Sn migration by the vacancy mechanism in hcp Ru (space group P63/mmc) (path: the lowest for long-range travel, on Ru's site, paired with a vacancy of Ru) was studied in RPBE (remark: a rival form or path lies close; the same calculation in PBEsol missed its lab check), where its pressure derivative of the migration barrier, dE_m/dP equals 3.0 Å3, its rate of change of the diffusion barrier with equibiaxial tensile strain in the (001) plane equals -64 meV/%, its min. dE_m/dε over orientations (uniaxial stress ∥ [100], tensile ε > 0) equals -62 meV/% and its max. dE_m/dε over orientations (uniaxial stress ∥ [100], tensile ε > 0) equals 52 meV/%.